With HSE06, we obtain for PtAu3 [P4/mmm] (remark: without LO-TO splitting) a highest phonon wavenumber at q = 0 (without LO–TO splitting) of 160 cm-1.

Calculations on BeCd3S2Se2 [R3m] (on the lattice of BeZn3S2Se2) with r2SCAN (remark: without LO-TO splitting) yield a highest phonon wavenumber at q = 0 (without LO–TO splitting) of 694 cm-1.

Calculations on GaI [C2/m] with PET-OMAD-S+D3(BJ) (machine-learned potential) (remark: without LO-TO splitting) yield a highest phonon wavenumber at q = 0 (without LO–TO splitting) of 328 cm-1.

Calculations on Y3Ru2Cu [P4/mmm] with PBEsol (remark: without LO-TO splitting) yield a highest phonon wavenumber at q = 0 (without LO–TO splitting) of 212 cm-1.

With r²SCAN+D3(BJ), we obtain for BaRaCaTeO6 [F-43m] (remark: without LO-TO splitting) a highest phonon wavenumber at q = 0 (without LO–TO splitting) of 738 cm-1.

With PET-MAD-S 1.6 (machine-learned potential), we obtain for ordered Sb1.5P0.5As2Al [R3m] (remark: without LO-TO splitting) a highest phonon wavenumber at q = 0 (without LO–TO splitting) of 398 cm-1.

With PBEsol, we obtain for scheelite LuNbO4 [I41/a] (+1% biaxial strain in the (001) plane, other dimensions held) (remark: without LO-TO splitting) a highest phonon wavenumber at q = 0 (without LO–TO splitting) of 774 cm-1.

Calculations on CdSiPBi [I212121] (ε_[010] = -1.2%, uniaxial) with r2SCAN (remark: without LO-TO splitting) yield a highest phonon wavenumber at q = 0 (without LO–TO splitting) of 413 cm-1.